Pd3PtNi6 (Cm), Cm order with 41% unlike pairs by DFT (r2SCAN) -> near-Fermi-level density of states (DOS, window half-width ≈ 0.4 eV) 0.876 states/eV per atom, degree of spin polarisation around E$_{F}$ -64.62 %, largest atomic spin magnetic moment 1.010 Bohr magnetons, total energy with respect to the Pm configuration with 54% unlike-atom pairs -15.80 meV/atom
tetragonal Pd$_{9}$Ni$_{2}$Au (P4/mmm) by DFT (r2SCAN) -> near-Fermi-level density of states (DOS, window half-width ≈ 0.4 eV) 1.179 states/eV per atom, degree of spin polarisation around E$_{F}$ -48.59 %, largest atomic spin magnetic moment 1.050 Bohr magnetons
C12H8Br2AuN4 (P-1) by vdW-DF-cx (remark: doubtful: a missing or small moment may come from starting with too little spin, or none) -> near-Fermi-level density of states (DOS, window half-width ≈ 0.4 eV) 0.105 states/eV per atom
orthorhombic Ba$_{3}$Mg$_{6}$Pt$_{3}$Ag$_{2}$Au (Fmm2), +3% isotropic strain within the (010) plane by DFT (r2SCAN) (remark: doubtful: the average over energy may be far from the value at the Fermi level itself, and can even change the other way) -> near-Fermi-level density of states (DOS, window half-width ≈ 0.4 eV) 0.420 states/eV per atom
tetragonal Hf$_{4}$MoSi$_{3}$ (I4/mcm) by TM -> near-Fermi-level density of states (DOS, window half-width ≈ 0.4 eV) 0.539 states/eV per atom
orthorhombic Mn$_{3}$Fe$_{3}$PdNi (Cmcm) by DFT-PBEsol -> near-Fermi-level density of states (DOS, window half-width ≈ 0.4 eV) 1.142 states/eV per atom, degree of spin polarisation around E$_{F}$ 15.15 %, largest atomic spin magnetic moment 2.923 Bohr magnetons
CuInSe2 (C2/m), P2/m order with 50% unlike pairs by DFT-PBEsol -> near-Fermi-level density of states (DOS, window half-width ≈ 0.4 eV) 0.439 states/eV per atom, relative energy E$_{rel}$ (reference: R$\bar{3}$m ordering) 0.000 meV/atom
orthorhombic Cu$_{2}$HgGeS$_{4}$ (Ama2) by WC -> near-Fermi-level density of states (DOS, window half-width ≈ 0.4 eV) 0.352 states/eV per atom